Calculated properties

Task: estimate the r2SCAN result for Cr impurity in TiSi<sub>2</sub> (No. 63) (element-rich limits at μ<sub>i</sub> = μ<sub>i</sub>(pure element) or where a vacancy formation energy reaches zero, other compounds neglected) (remark: not checked against measurements).
Answer: equilibrium activation energy of diffusion as an interstitial, from its most stable site (Ti-rich) 5.01 eV and equilibrium activation energy of diffusion as an interstitial, from its most stable site (Si-rich) 4.76 eV

Task: estimate the RPBE on r2SCAN geometries result for dissolved Ga in Ta2C (P-3m1) (rich limits set by the pure elements or spontaneous vacancies, ignoring other compounds) (remark: not checked against measurements).
Answer: equilibrium activation energy of diffusion as an interstitial, from its most stable site (Ta-rich) 5.55 eV and equilibrium activation energy of diffusion as an interstitial, from its most stable site (C-rich) 6.54 eV

Task: estimate the optB86b-vdW on r2SCAN geometries result for Pd impurity in Nb (No. 229) (remark: the same calculation in r2SCAN missed its lab check).
Answer: equilibrium activation energy of diffusion as an interstitial, from its most stable site 3.73 eV

Task: estimate the RPBE on r2SCAN geometries result for dissolved Ge in IrSi (Pnma) (rich limits set by the pure elements or spontaneous vacancies, ignoring other compounds) (remark: not checked against measurements; a lower, disordered structure isn't counted; this route is in doubt).
Answer: equilibrium activation energy of diffusion as an interstitial, from its most stable site (Ir-rich) 3.85 eV and equilibrium activation energy of diffusion as an interstitial, from its most stable site (Si-rich) 2.69 eV

Task: estimate the RPBE on r2SCAN geometries result for Zn impurity in Pd<sub>2</sub>Si (No. 189) (element-rich limits at μ<sub>i</sub> = μ<sub>i</sub>(pure element) or where a vacancy formation energy reaches zero, other compounds neglected) (remark: not checked against measurements; this route is in doubt).
Answer: equilibrium activation energy of diffusion as an interstitial, from its most stable site (Pd-rich) 4.65 eV and equilibrium activation energy of diffusion as an interstitial, from its most stable site (Si-rich) 3.37 eV

Q: What does r2SCAN give for Mg impurity in VN (No. 187) (element-rich limits at μ<sub>i</sub> = μ<sub>i</sub>(pure element) or where a vacancy formation energy reaches zero, other compounds neglected) (remark: not checked against measurements; a structure wasn't relaxed in its final electronic state)?
A: The equilibrium activation energy of diffusion as an interstitial, from its most stable site (V-rich) is 8.62 eV and the equilibrium activation energy of diffusion as an interstitial, from its most stable site (N-rich) is 11.33 eV.

Q: What does PBEsol on r2SCAN geometries give for V impurity in TiN (No. 225) (element-rich limits at μ<sub>i</sub> = μ<sub>i</sub>(pure element) or where a vacancy formation energy reaches zero, other compounds neglected) (remark: not checked against measurements)?
A: The equilibrium activation energy of diffusion as an interstitial, from its most stable site (Ti-rich) is 7.86 eV and the equilibrium activation energy of diffusion as an interstitial, from its most stable site (N-rich) is 10.40 eV.

Task: estimate the RPBE on r2SCAN geometries result for dissolved Be in CoSi2 (Fm-3m) (rich limits set by the pure elements or spontaneous vacancies, ignoring other compounds) (remark: not checked against measurements).
Answer: equilibrium activation energy of diffusion as an interstitial, from its most stable site (Co-rich) 2.45 eV and equilibrium activation energy of diffusion as an interstitial, from its most stable site (Si-rich) 2.69 eV

Task: estimate the optB86b-vdW on r2SCAN geometries result for In impurity in Ta<sub>4</sub>N<sub>5</sub> (No. 87) (element-rich limits at μ<sub>i</sub> = μ<sub>i</sub>(pure element) or where a vacancy formation energy reaches zero, other compounds neglected) (remark: not checked against measurements; this route is in doubt).
Answer: equilibrium activation energy of diffusion as an interstitial, from its most stable site (Ta-rich) 5.14 eV and equilibrium activation energy of diffusion as an interstitial, from its most stable site (N-rich) 6.83 eV

Task: estimate the PBEsol on r2SCAN geometries result for Mo impurity in ZrC (No. 225) (element-rich limits at μ<sub>i</sub> = μ<sub>i</sub>(pure element) or where a vacancy formation energy reaches zero, other compounds neglected) (remark: not checked against measurements).
Answer: equilibrium activation energy of diffusion as an interstitial, from its most stable site (Zr-rich) 8.42 eV and equilibrium activation energy of diffusion as an interstitial, from its most stable site (C-rich) 9.39 eV

Task: estimate the r2SCAN result for Co impurity in NiSi<sub>2</sub> (No. 225) (element-rich limits at μ<sub>i</sub> = μ<sub>i</sub>(pure element) or where a vacancy formation energy reaches zero, other compounds neglected) (remark: not checked against measurements).
Answer: equilibrium activation energy of diffusion as an interstitial, from its most stable site (Ni-rich) 4.69 eV and equilibrium activation energy of diffusion as an interstitial, from its most stable site (Si-rich) 5.03 eV

Q: What does optB86b-vdW on r2SCAN geometries give for Sn impurity in MoP (No. 187) (element-rich limits at μ<sub>i</sub> = μ<sub>i</sub>(pure element) or where a vacancy formation energy reaches zero, other compounds neglected) (remark: not checked against measurements)?
A: The equilibrium activation energy of diffusion as an interstitial, from its most stable site (Mo-rich) is 8.87 eV and the equilibrium activation energy of diffusion as an interstitial, from its most stable site (P-rich) is 7.50 eV.